Simulation summary

formula & space group & case & functional & remark & gallium-69 hyperfine parameter along the principal axis of weakest coupling [MHz] & middle principal value of A(⁶⁹Ga) by magnitude [MHz] & largest-magnitude principal value of the ⁶⁹Ga hyperfine tensor [MHz] \\
\hline
wurtzite GaN & P63mc & Mn on Ga's site next to a vacancy of Ga, charge -2, spin 3/2, about Cs symmetry, nucleus: Ga with 4 N at 1.94 to 1.96 Å, 3.18 Å from the atom with the most spin & HSE & may be spin-contaminated; the isotropic part lacks core polarization & 14.6 & 14.7 & 16.5 \\
monoclinic Ga2O3 & - & Re incorporated on the Ga sublattice, charge +2, spin 1, on the Ga site with 6 O at a mean 2.00 Å, about C1 symmetry, nucleus: Ga with 4 O at 1.81 to 1.90 Å, 3.42 Å from the atom with the most spin & HSE & the isotropic part lacks core polarization & 14.9 & 15.0 & 19.9 \\